Simulation summary

At the DFT (r2SCAN) level, Sc1 Te2 (space group Immm) (uniaxial strain ∥ [010]: +1%) shows a calculated band gap of 0.00 eV.
According to DFT (PBEsol), an isolated sheet of Co1 H2 O2 (UUD spin structure) has a calculated band gap of 0.00 eV.
According to r²SCAN-L, Pd2 Se6 W1 (space group C2/m) has a calculated band gap of 0.00 eV.
According to hybrid DFT (HSE06), Lu1 Na1 Rh1 Sb1 (space group P-42m) has a calculated band gap of 0.00 eV.
At the DFT (PBEsol) level, Ba1 Mo1 O6 P1 (space group P-31c) (at the lattice parameters of BaMoAsO6) shows a calculated band gap of 0.17 eV.
At the hybrid DFT (HSE06) level, Co1 S1 Se1 (space group Pmn2_1) (ferromagnetic configuration) shows a calculated band gap of 0.00 eV.
According to hybrid DFT (HSE06), Fe3 Pd3 Pt2 (space group R-3m) (remark: not the ground state) has a calculated band gap of 0.00 eV.
According to hybrid DFT (HSE06), Ba1 I1 O6 Tl1 (space group P312) has a calculated band gap of 3.37 eV.